First-principles data

Si: the Si(001) surface with 1 N and 3 H added, structure e96cd2
functional: PBEsol
energy change from the start: -1.38 eV